First-principles data

Calculations on Ca2SrBaSb2O (I4mm, tetragonal) (under biaxial strain of -3.6% in the (001) plane) with rSCAN yield a calculated band-gap energy of 0.80 eV.